Calculated properties

| formula | symmetry | method | mixing energy relative to Ni5AuIn2 and Ni5AuCo2 in the I4/mmm structure [meV atom⁻¹] |
|---|---|---|---|
| Ni-Au-In-Co compound Ni5AuInCo | Immm | PET-OMat-S (machine-learned potential) | 52.62 |